{"compound": "F-terminated β-Ga₂O₃(010) (11.6 F/nm²)", "system": "ligand transfer F* + TiBr4 → Br* + TiFBr3, which hands Br to a top Ga atom (originally bonded to 3 F and 2 O), periodic surface cell, 1.37 nm² in area", "method": "r2SCAN+rVV10", "remark": "the surface is metastable, as it has a lower form", "r(Br–Ga) for the newly formed bond, product [Å]": 2.48}